{"compound": "CuSr₂P₂", "space_group": "C2/m", "method": "r²SCAN", "C44 [GPa]": 41.3, "C55 [GPa]": 52.3, "C66 [GPa]": 30.2, "C15 [GPa]": -10.3, "C25 [GPa]": 2.0, "C35 [GPa]": -1.4}
{"compound": "BiGaBa", "space_group": "P3m1", "method": "HSE", "calculated direct gap Eg^dir [eV]": 0.73, "calculated SOC-corrected band gap [eV]": 0.05, "calculated minimum direct band gap with spin-orbit coupling [eV]": 0.28}